DFT results

Task: estimate the r²SCAN+rVV10 result for AgIn<sub>4</sub>As<sub>3</sub> in P-3m1.
Answer: volume 26 Å³/atom

Q: What does r²SCAN+rVV10 give for Fr<sub>2</sub>RbSb in F-43m?
A: The volume is 47 Å³/atom.